How well do first-principles methods describe rock-salt ScBi?

Lattice constant a: calculated: r²SCAN 6.014 Å; GGA-PBE 6.032 Å; GGA-PBEsol 5.941 Å | experiment: 5.95 Å (NaCl type); 5.954 Å (NaCl type, X-ray diffraction)